Computed values

formula, symmetry, case, method, result
Ga3B2As4Sb, Cm, -, GW (G₀W₀@r2SCAN), calculated lowest direct bandgap 1.312 eV
TiZr3SiGe, P-6m2, -, DFT (r2SCAN), calculated density 6.407 g/cm³; avg. NN distance r_NN 2.748 Å; lattice constant a 4.709 Å; lattice constant c 5.699 Å; average distance from the Zr site to its first coordination shell 3.010 Å
Ba2Pd2TeSeO12, C2, -, HSE03, calculated lowest direct bandgap 3.088 eV; harmonic mean of the directional hole effective masses 2.604 m0
C6H3I3, P212121, under an applied pressure of 1.5 GPa, r2SCAN+D3(BJ), harmonic mean of the directional hole effective masses 1.287 m0
Zr2HgGa, P4/mmm, using the Zr2HgAl cell parameters, hybrid DFT (HSE06), calculated band gap E_g 0.00 eV
O, P42/mnm, at 4.5 GPa, DFT (LDA), largest single-site spin moment (m_max) 0.622 Bohr magnetons
β-CrPO4, -, magnetic ordering: ferromagnetic, WC, magnetic moment 0.50 μB per atom
Ba4Zr3TiO12, P4/mmm, under an applied pressure of 2 GPa, DFT (PBEsol), atomic volume 14.0 Å³ per atom